formula & case & method & remark & result \\
\hline
cyclo[CH$_{2}$CH$_{2}$CH$_{2}$CH$_{2}$CH$_{2}$]/IrSi(011), Si-terminated (axes b < a < c) & - & RPBE//rev-vdW-DF2 & the same calculation in rev-vdW-DF2 missed its lab check & adsorption energy E$_{ads}$ (negative = bound) 0.29 eV; formation energy referenced to gas-phase CH$_{4}$ and H$_{2}$ 4.39 eV \\
Ru(PhEt)(chd) adsorbed on Ru(0001) precovered with 5.0 H per nm² & 1.59 nm² cell, PhEt: ethylbenzene, chd: 1,3-cyclohexadiene & r2SCAN+rVV10//rev-vdW-DF2 & the same calculation in rev-vdW-DF2 missed its lab check on clean surfaces; the search may have missed a lower arrangement of the layer & adsorption energy E$_{ads}$ (negative = bound) -2.30 eV; ΔE$_{ads}$ relative to the clean surface (positive = weaker adsorption) 0.09 eV \\
SiH3Br adsorbed on Si-terminated hexagonal MoSi2(10-11) & - & r2SCAN+rVV10//rev-vdW-DF2 & the same calculation in rev-vdW-DF2 missed its lab check & adsorption energy E$_{ads}$ (negative = bound) -0.39 eV; formation energy referenced to gas-phase SiH$_{4}$, HBr and H$_{2}$ -1.17 eV \\
Al(CH3CH(CH2)CH3)2(iPr-amd) adsorbed on Al-terminated θ-CuAl2(001) & iPr-amd: N,N'-diisopropylacetamidinate & rev-vdW-DF2 & this method missed its lab check & adsorption energy E$_{ads}$ (negative = bound) -1.12 eV; formation energy relative to Al(s), CH$_{4}$(g), NH$_{3}$(g) and H$_{2}$(g) 9.38 eV \\
SnCl$_{4}$ on the Si(100)-(2×1):Cl surface, one Cl on every dimer atom & 0.85 intact molecules per nm² & RPBE-D3//r2SCAN+rVV10 & not checked against measurements & adsorption energy (negative if bound) -0.28 eV \\
Sb(SiMe3)3 adsorbed on α-cristobalite SiO2(101) with 4.9 single silanols per nm² & 0.61 intact molecules per nm² & HSE06-D3//r2SCAN+rVV10 & the same calculation in r2SCAN+rVV10 missed its lab check & adsorption energy (negative if bound) -1.12 eV \\
Co(CO)$_{3}$(NO)(ads) on Si$_{0.5}$Ge$_{0.5}$(100)-(2×1)-H, with two H per dimer, one on each atom & 0.82 intact molecules per nm² & HSE06-D3//r2SCAN+rVV10 & not checked against measurements; one random arrangement of the alloy & adsorption energy (negative if bound) -0.43 eV \\
CH$_{3}$F(ads) on bare cubic-phase TaN(100), distorted & 0.65 intact molecules per nm² & rev-vdW-DF2 & the same calculation in r2SCAN+rVV10 missed its lab check; the thin slab distorts; the surface is metastable, as it has a lower form; at best metastable, as a reacted form is lower in r2SCAN+rVV10 & adsorption energy (negative if bound) -0.50 eV \\
Al(CH$_{3}$)Cl$_{2}$ adsorbed on the Rh(211) surface & - & r2SCAN+rVV10//rev-vdW-DF2 & the same calculation in rev-vdW-DF2 missed its lab check; some starts fell apart, so it may be short-lived; the slab's lower magnetic state isn't used & adsorption energy E$_{ads}$ (negative = bound) -3.30 eV; formation energy relative to Al(s), CH$_{4}$(g), HCl(g) and H$_{2}$(g) -4.85 eV \\
RuCp2 adsorbed on amorphous Al2O3 with 7.2 F per nm² & 0.90 intact molecules per nm² & r2SCAN+rVV10 & not checked against measurements; one small patch, and a learned potential made the glass; the surface is metastable, as it has a lower form & adsorption energy (negative if bound) -1.00 eV \\
B$_{2}$H$_{6}$ on an AlN(0001) slab with NH$_{2}$ on three out of four top Al atoms and NH$_{3}$ on the others & 1.00 intact molecules per nm² & RPBE-D3//r2SCAN+rVV10 & not checked against measurements; the slab has an unscreened polarization field & adsorption energy (negative if bound) -0.28 eV \\
HI adsorbed on Mo(110) & - & r2SCAN+rVV10//rev-vdW-DF2 & the same calculation in rev-vdW-DF2 missed its lab check; some starts fell apart, so it may be short-lived & adsorption energy E$_{ads}$ (negative = bound) -1.01 eV \\
adsorption system of C$_{2}$H$_{6}$ on hydroxylated TiO$_{2}$(001) (anatase), 4.7 terminal OH nm^-2 & 0.78 intact molecules per nm² & rev-vdW-DF2//r2SCAN+rVV10 & not checked against measurements; the real surface's reconstruction is left out & adsorption energy (negative if bound) -0.21 eV \\
CH$_{3}$CHNCH$_{3}$ adsorbed on the Cu(111) surface & - & optB88-vdW//rev-vdW-DF2 & the same calculation in rev-vdW-DF2 missed its lab check & adsorption energy E$_{ads}$ (negative = bound) -0.79 eV; formation energy referenced to gas-phase CH$_{4}$, NH$_{3}$ and H$_{2}$ 2.62 eV \\
CH$_{3}$CH(CH$_{3}$)NHCCH/CoSi(100) with mixed Co/Si termination & - & optB88-vdW//rev-vdW-DF2 & the same calculation in rev-vdW-DF2 missed its lab check & adsorption energy E$_{ads}$ (negative = bound) -2.83 eV; formation energy referenced to gas-phase CH$_{4}$, NH$_{3}$ and H$_{2}$ 4.11 eV \\
CF$_{2}$ on β-Ga$_{2}$O$_{3}$(010) with a fluorinated surface of 2.9 terminal and 8.7 bridging F per nm² & 0.73 intact molecules per nm² & HSE06-D3//r2SCAN+rVV10 & not checked against measurements; the surface is metastable, as it has a lower form; a bond of the surface opens & adsorption energy (negative if bound) -1.76 eV \\
AlI on Al/Ni-terminated NiAl(110) with 3.2 preadsorbed I atoms/nm² & supercell area of 0.94 nm² & r2SCAN+rVV10//rev-vdW-DF2 & the same calculation in rev-vdW-DF2 missed its lab check on clean surfaces & adsorption energy E$_{ads}$ (negative = bound) -3.16 eV; ΔE$_{ads}$ relative to the clean surface (positive = weaker adsorption) -0.21 eV \\
AlCl3 adsorbed on amorphous Si3N4 with 4.3 NH2 and 4.3 NH per nm² & coverage 0.86 per nm², intact & CCSD(T)-corrected RPA+rSE//r2SCAN+rVV10 & not checked against measurements; one small patch, and a learned potential made the glass; counts from the monomer, though the vapour can be largely dimers; the surface is metastable, as it has a lower form & adsorption energy (negative if bound) -2.46 eV \\
adsorbed N$_{2}$ on Al-terminated Al$_{3}$Ta(110) & - & r2SCAN+rVV10//rev-vdW-DF2 & the same calculation in rev-vdW-DF2 missed its lab check & adsorption energy E$_{ads}$ (negative = bound) -0.02 eV; formation energy referenced to gas-phase NH$_{3}$ and H$_{2}$ 1.97 eV \\
Si$_{2}$H$_{6}$ adsorbed on the PF$_{3}$-precovered Si-terminated CoSi$_{2}$(111) surface (1.8 PF$_{3}$/nm²) & supercell area of 1.12 nm² & r2SCAN+rVV10//rev-vdW-DF2 & the same calculation in rev-vdW-DF2 missed its lab check on clean surfaces & adsorption energy E$_{ads}$ (negative = bound) -0.40 eV; ΔE$_{ads}$ relative to the clean surface (positive = weaker adsorption) -0.07 eV \\
tBuOH adsorbed on bare monoclinic HfO2(-111) & 0.76 intact molecules per nm² & HSE06-D3//r2SCAN+rVV10 & at best metastable, as a reacted form is lower in r2SCAN+rVV10 & adsorption energy (negative if bound) -1.72 eV \\
CH$_{3}$CH$_{2}$CH$_{2}$CH$_{3}$ adsorbed on the Ir(211) surface & - & rev-vdW-DF2 & this method missed its lab check & adsorption energy E$_{ads}$ (negative = bound) -0.68 eV; formation energy referenced to gas-phase CH$_{4}$ and H$_{2}$ 1.27 eV \\
MeCHO adsorbed on bare W(110) & 0.88 intact molecules per nm² & r2SCAN+rVV10 & this method missed its lab check & adsorption energy (negative if bound) -2.57 eV \\
H2 adsorbed on Al/Sc-terminated Al3Sc(111) precovered with 13.8 N per nm² & 1.16 nm² cell & rev-vdW-DF2 & this method missed its lab check on clean surfaces; the surface itself rearranges; the layer rearranges into a lower form than its reference; the layer is metastable & adsorption energy E$_{ads}$ (negative = bound) -0.08 eV \\
AlCl3 adsorbed on amorphous InGaZnO4 with 6.9 OH per nm² & coverage 0.86 per nm², intact & RPBE-D3//r2SCAN+rVV10 & not checked against measurements; one small patch, and a learned potential made the glass; counts from the monomer, though the vapour can be largely dimers; the surface is metastable, as it has a lower form; a bond of the surface opens & adsorption energy (negative if bound) -2.30 eV \\
HfCl$_{4}$ on clean Ti(0001) & 0.84 intact molecules per nm² & r2SCAN+rVV10 & this method missed its lab check; may include a change of the slab's magnetic state; the slab's magnetism is unchecked; the slab's magnetism is probably much exaggerated; at best metastable, as a reacted form is lower in r2SCAN+rVV10 & adsorption energy (negative if bound) -4.27 eV \\
atomic O adsorbed on a free monolayer of MoS2, with one top S in 16 missing & at an adsorbate coverage of 0.72 per square nanometre & ωB97M-V//r2SCAN+rVV10 & not checked against measurements & adsorption energy (negative if bound) -7.15 eV; E(adsorbate/surface) − E(surface) − ½E(O$_{2}$) -4.47 eV \\
NH$_{2}$ on the bare (0001) facet of hexagonal La$_{2}$O$_{3}$ & 0.83 intact molecules per nm² & rev-vdW-DF2//r2SCAN+rVV10 & not checked against measurements & adsorption energy (negative if bound) -0.73 eV \\
C$_{2}$H$_{6}$ on Ni-terminated delta-Ni$_{2}$Si(100) (axes b < a < c) & - & rev-vdW-DF2 & this method missed its lab check & adsorption energy E$_{ads}$ (negative = bound) -0.38 eV; formation energy referenced to gas-phase CH$_{4}$ and H$_{2}$ 0.34 eV \\
benzene adsorbed on bare α-MoO3(010) & 0.77 intact molecules per nm² & rev-vdW-DF2//r2SCAN+rVV10 & - & adsorption energy (negative if bound) -0.27 eV \\
adsorbed MoOBr$_{3}$ on Si-terminated Mo$_{3}$Si(110) & - & r2SCAN+rVV10//rev-vdW-DF2 & the same calculation in rev-vdW-DF2 missed its lab check; some starts fell apart, so it may be short-lived & adsorption energy E$_{ads}$ (negative = bound) -3.63 eV; formation energy relative to Mo(s), HBr(g), H$_{2}$O(g) and H$_{2}$(g) -4.40 eV \\
atomic O adsorbed on bare TiC(100) & coverage 0.82 per nm² & rev-vdW-DF2 & the same calculation in r2SCAN+rVV10 missed its lab check & adsorption energy (negative if bound) -5.60 eV; E(adsorbate/surface) − E(surface) − ½E(O$_{2}$) -2.52 eV \\